compound & symmetry & case & functional & remark & result & measured \\
\hline
SnReS$_4$ & P$\bar{6}$m2 & under uniaxial strain of -3% in the [1$\bar{1}$00] direction & PBE+D3(BJ) & - & average transverse strain 0.948 % & - \\
white tin (Sn) & - & (001)-plane biaxial strain: +2% & PET-MAD-S 1.6 (machine-learned potential) & without LO-TO splitting & top zone-centre optical mode 102 cm⁻¹ & unstrained Sn (β-Sn, I41/amd): highest zone-centre phonon = 132.5 cm⁻¹ (Γ5 mode, neutron scattering) \\
Cu$_2$Ru$_4$Ta$_3$Ti$_3$ & P-3m1 & (0001)-plane biaxial strain: -2.4% & r²SCAN & - & perpendicular strain ε$_⊥$ along the (0001) normal 2.383 % & - \\
ordered AlP$_{0.5}$Sb$_{0.5}$ & R3m & under biaxial strain of +2% in the (0001) plane, other dimensions fixed & PET-OMat-S (machine-learned potential) & without LO-TO splitting & top zone-centre optical mode 395 cm⁻¹ & - \\
fluorite F$_2$Mg & - & - & rSCAN & - & softest optical mode frequency at q = 0 (negative if unstable) 268.7 cm⁻¹ & - \\
HfSe$_4$W & Pc & - & PBE & - & ΔE$_f$ -0.52 eV atom⁻¹ & - \\
ordered In$_{0.5}$Al$_{0.5}$P & P-4m2 & - & PBEsol & - & C$_{33}$ 107.3 GPa; C$_{44}$ 49.60 GPa & - \\
ordered Mg$_{0.5}$Zn$_{0.5}$O & R3m & (10-10)-plane biaxial strain: -2.25% & AM05 & - & average volume per atom 11.8 Å^3/atom & - \\
GeO$_3$Sn & Amm2 & - & MACE-MPA-0 (machine-learned potential) & - & average volume per atom 13.9 Å^3/atom & - \\
ZrTaSiGe & Pmm2 & +1% biaxial strain in the (010) plane, other dimensions held & PBEsol & - & average nearest-neighbor distance ⟨d$_{NN}$⟩ 2.665 angstrom; distance from zirconium to the closest atom in its first coordination shell 2.723 angstrom; maximum distance from Zr to its first-shell neighbors 3.208 angstrom & - \\
CdGa$_4$O$_8$Sn & F-43m & - & MACE-MPA-0 (machine-learned potential) & - & softest optical mode frequency at q = 0 (negative if unstable) 108.9 cm⁻¹ & - \\
WSn2NbS8 & P3m1 & - & LDA & doubtful & density of electronic states g(E) within roughly 0.4 eV on either side of the Fermi level 0.270 states/eV per atom & - \\
BaBe$_3$O$_4$ & P-62c & - & r²SCAN & - & computed band gap 4.80 eV & - \\
O$_5$Ta$_2$ & Pmmn & (001)-plane biaxial strain: +2.25% & GLLB-SC & - & m$_h$* (harmonic average over directions) 2.327 m0 & - \\
ordered Sn$_{0.25}$Si$_{0.75}$O$_2$ & Immm & (001)-plane biaxial strain: -2% & MS2 & - & computed direct gap E$_g$,dir 4.295 eV & - \\
O$_6$PbSn$_5$ & P4mm & under biaxial strain of +3% in the (001) plane, other dimensions fixed & rev-vdW-DF2 & - & average nearest-neighbor distance ⟨d$_{NN}$⟩ 2.282 angstrom; distance from tin to the closest atom in its first coordination shell 2.269 angstrom; maximum distance from Sn to its first-shell neighbors 2.299 angstrom & - \\